First-principles data

crystal & symmetry & system & theory & remark & result \\
\hline
C14H24Pb2 & C2/m & - & r²SCAN+rVV10+SOC & doubtful & hole effective mass m$_h$* harmonically averaged over directions 4.870 mₑ \\
AgC$_2$N$_3$ & Pnma & at p = 4 GPa & PBEsol & - & hole effective mass m$_h$* harmonically averaged over directions 1.645 mₑ \\
ordered Cd$_{0.125}$Zn$_{0.875}$S$_{0.625}$Se$_{0.375}$ & P3m1 & - & PBEsol & - & hole effective mass m$_h$* harmonically averaged over directions 0.383 mₑ \\
LaLiCdAs2 & P3m1 & -1.5% biaxial strain in the (0001) plane & PBEsol & - & hole effective mass m$_h$* harmonically averaged over directions 0.234 mₑ; strain energy 4.058 meV/atom; mean biaxial stress (tension positive) -1.860 GPa \\
tetragonal KNbO$_3$ & - & biaxial ε$_∥$ = +2%, (110) plane & PBEsol & doubtful & hole effective mass m$_h$* harmonically averaged over directions 1.498 mₑ \\
NbO$_6$VZn & Cm & uniaxial strain ε = +1% along [100] & LDA & - & hole effective mass m$_h$* harmonically averaged over directions 1.845 mₑ \\
C2As2F12N2Te4 & P21/c & - & r²SCAN+D3(BJ) & doubtful & hole effective mass m$_h$* harmonically averaged over directions 4.177 mₑ \\
ordered Cs$_2$AuAs$_{0.5}$P$_{0.5}$ & Amm2 & uniaxial strain ε = -2.4% along [100] & r²SCAN & - & hole effective mass m$_h$* harmonically averaged over directions 0.943 mₑ; strain energy 1.041 meV/atom; σ$_{uniaxial}$ (tensile > 0) -0.358 GPa \\
F$_2$HfO$_6$P$_2$ & P$\bar{3}$m1 & - & mBEEF & doubtful & hole effective mass m$_h$* harmonically averaged over directions 2.266 mₑ \\
SrAl2TiO6 & R32 & on the lattice of SrAl2ZrO6 & mBJ & - & hole effective mass m$_h$* harmonically averaged over directions 1.597 mₑ \\
CaCdMo$_2$O$_8$ & I$\bar{4}$ & lattice parameters set to SrCaMo$_2$O$_8$ values & LDA & doubtful & hole effective mass m$_h$* harmonically averaged over directions 2.498 mₑ \\
NaO$_7$S$_2$Ta & Cmcm & - & rev-vdW-DF2 & - & hole effective mass m$_h$* harmonically averaged over directions 1.201 mₑ; median optical transition energy 7.175 eV \\
LaMg$_2$O$_6$Ta & R$\bar{3}$ & +3% axial strain along [11$\bar{2}$0] at fixed cross-section & r²SCAN & doubtful & hole effective mass m$_h$* harmonically averaged over directions 2.714 mₑ \\
InLuO$_3$ & R3c & lattice parameters set to LuBiO$_3$ values & TASK & - & hole effective mass m$_h$* harmonically averaged over directions 0.887 mₑ \\
C8H6N2S6 & P21/c & - & mTASK & - & hole effective mass m$_h$* harmonically averaged over directions 1.431 mₑ \\
KLaSn2O6 & P4/mmm & - & vdW-DF-cx & doubtful & hole effective mass m$_h$* harmonically averaged over directions 2.063 mₑ \\